Simulation summary

When the (101) surface of Nb5Ga3 (I4/mcm) (4.5 Å film) is calculated with DFT (r2SCAN), the avg. NN distance rNN is 2.622 Å, the geometric slab thickness excluding atomic radii is 2.754 Å and the minimum atomic pair distance r_min is 2.437 Å.
When the point defect Sn_i^× in Mg4In4Sn (No. 139) (27-atom supercell, elemental reference states) is calculated with DFT (r2SCAN), the defect formation enthalpy ΔHf is 2.18 eV.